the reaction cyclo[C(CHCH)CCHCHCHCH]* → cyclo[C(CHCH)CCCHCHCH]* + H* on Mo(321); harmonic transition-state theory on optB88-vdW//rev-vdW-DF2 (remark: the same calculation in rev-vdW-DF2 missed its lab check on barriers); log10 of the rate constant of the forward reaction in s⁻¹ at 200 °C: 12.1; log10 of the rate constant of the forward reaction in s⁻¹ at 300 °C: 12.3; log10 of the rate constant of the forward reaction in s⁻¹ at 400 °C: 12.5; common logarithm of the rate constant of the back reaction in s⁻¹ per site, at 300 °C and unit coverages: 2.9
the reaction Ti(NH2)F2* → TiF2* + NH2* on N/Ti-terminated TiN(100); harmonic transition-state theory on optB88-vdW//rev-vdW-DF2 (remark: the same calculation in rev-vdW-DF2 missed its lab check on barriers); log10 of the rate constant of the forward reaction in s⁻¹ at 200 °C: -0.4; log10 of the rate constant of the forward reaction in s⁻¹ at 300 °C: 1.9; log10 of the rate constant of the forward reaction in s⁻¹ at 400 °C: 3.6; common logarithm of the rate constant of the back reaction in s⁻¹ per site, at 300 °C and unit coverages: 9.8
the reaction Ru(CH2CHCHCH2)(PhEt)* → Ru(CH2CHCCH2)(PhEt)* + H* on Ru(10-15), PhEt: ethylbenzene; harmonic transition-state theory on rev-vdW-DF2 (remark: this method missed its lab check on barriers); log10 of the rate constant of the forward reaction in s⁻¹ at 200 °C: 6.9; log10 of the rate constant of the forward reaction in s⁻¹ at 300 °C: 7.9; log10 of the rate constant of the forward reaction in s⁻¹ at 400 °C: 8.6; common logarithm of the rate constant of the back reaction in s⁻¹ per site, at 300 °C and unit coverages: -4.6; base-10 logarithm of the reactive sticking coefficient at 300 °C: 0.0
SiBrCH3(ads) → SiCH3(ads) + Br(ads) on Si-terminated tetragonal WSi2(112); harmonic transition-state theory on RPBE//rev-vdW-DF2; log10 of the rate constant of the forward reaction in s⁻¹ at 200 °C: 10.0; log10 of the rate constant of the forward reaction in s⁻¹ at 300 °C: 10.4; log10 of the rate constant of the forward reaction in s⁻¹ at 400 °C: 10.7; common logarithm of the rate constant of the back reaction in s⁻¹ per site, at 300 °C and unit coverages: 6.5
the reaction TaF5* + AlCl3* → AlCl3F* + TaF4* on Al-terminated Al3Ta(110); harmonic transition-state theory on r2SCAN+rVV10//rev-vdW-DF2 (remark: the same calculation in rev-vdW-DF2 missed its lab check on barriers); log10 of the forward reaction rate per site in s⁻¹ at unit coverages and 200 °C: 9.5; log10 of the forward reaction rate per site in s⁻¹ at unit coverages and 300 °C: 10.0; log10 of the forward reaction rate per site in s⁻¹ at unit coverages and 400 °C: 10.4; common logarithm of the rate constant of the back reaction in s⁻¹ per site, at 300 °C and unit coverages: 8.0
reaction IrCp(CO)* → Ir(CO)* + (Cp)* on Ir(211); harmonic transition-state theory on r2SCAN+rVV10//rev-vdW-DF2 (remark: the same calculation in rev-vdW-DF2 missed its lab check on barriers; no saddle, as the path falls straight to the products); log10 of the rate constant of the forward reaction in s⁻¹ at 200 °C: 9.3; log10 of the rate constant of the forward reaction in s⁻¹ at 300 °C: 10.0; log10 of the rate constant of the forward reaction in s⁻¹ at 400 °C: 10.4; common logarithm of the rate constant of the back reaction in s⁻¹ per site, at 300 °C and unit coverages: 5.8
the reaction Zn(Me-amd)* → Zn* + Me-amd* on Rh(111), Me-amd: N,N'-dimethylacetamidinate; harmonic transition-state theory on rev-vdW-DF2 (remark: this method missed its lab check on barriers); log10 of the rate constant of the forward reaction in s⁻¹ at 200 °C: 12.5; log10 of the rate constant of the forward reaction in s⁻¹ at 300 °C: 12.5; log10 of the rate constant of the forward reaction in s⁻¹ at 400 °C: 12.5; common logarithm of the rate constant of the back reaction in s⁻¹ per site, at 300 °C and unit coverages: 9.5
CCC* + C* formation from the star isomer of C4* on the Al-terminated (110) surface of Al3Ti, star-C4: three bare carbon atoms around a fourth; harmonic transition-state theory on rev-vdW-DF2 (remark: this method missed its lab check on barriers); log10 of the rate constant of the forward reaction in s⁻¹ at 200 °C: 3.4; log10 of the rate constant of the forward reaction in s⁻¹ at 300 °C: 5.2; log10 of the rate constant of the forward reaction in s⁻¹ at 400 °C: 6.5; common logarithm of the rate constant of the back reaction in s⁻¹ per site, at 300 °C and unit coverages: -3.6
the reaction SiCl2CH3* → CH3* + SiCl2* on Si-terminated C49-TiSi2(021) (axes a < c < b); harmonic transition-state theory on r2SCAN+rVV10//rev-vdW-DF2 (remark: the same calculation in rev-vdW-DF2 missed its lab check on barriers); log10 of the rate constant of the forward reaction in s⁻¹ at 200 °C: -2.2; log10 of the rate constant of the forward reaction in s⁻¹ at 300 °C: 0.4; log10 of the rate constant of the forward reaction in s⁻¹ at 400 °C: 2.2; common logarithm of the rate constant of the back reaction in s⁻¹ per site, at 300 °C and unit coverages: -2.3
SiCl2N(CH3)2(ads) → N(CH3)2(ads) + SiCl2(ads) on hexagonal MoSi2(10-11) (Si termination); harmonic transition-state theory on RPBE//rev-vdW-DF2 (remark: no saddle was found on the path); log10 of the rate constant of the forward reaction in s⁻¹ at 200 °C: 9.6; log10 of the rate constant of the forward reaction in s⁻¹ at 300 °C: 10.4; log10 of the rate constant of the forward reaction in s⁻¹ at 400 °C: 11.1; common logarithm of the rate constant of the back reaction in s⁻¹ per site, at 300 °C and unit coverages: 6.6
surface reaction Al(CH3)3Cl* → Al(CH3)3* + Cl* on the Al-terminated γ-TiAl(110) surface; harmonic transition-state theory on optB88-vdW//rev-vdW-DF2 (remark: the same calculation in rev-vdW-DF2 missed its lab check on barriers; only an estimate, as no saddle converged); log10 of the rate constant of the forward reaction in s⁻¹ at 200 °C: 8.6; log10 of the rate constant of the forward reaction in s⁻¹ at 300 °C: 9.4; log10 of the rate constant of the forward reaction in s⁻¹ at 400 °C: 9.9; common logarithm of the rate constant of the back reaction in s⁻¹ per site, at 300 °C and unit coverages: 8.6
the reaction Mo(OH)* → MoO* + H* on Si-terminated Mo3Si(110); harmonic transition-state theory on RPBE//rev-vdW-DF2 (remark: the barrier may be too low, as DFT didn't follow the whole path); log10 of the rate constant of the forward reaction in s⁻¹ at 200 °C: -1.3; log10 of the rate constant of the forward reaction in s⁻¹ at 300 °C: 1.1; log10 of the rate constant of the forward reaction in s⁻¹ at 400 °C: 2.7; common logarithm of the rate constant of the back reaction in s⁻¹ per site, at 300 °C and unit coverages: 3.8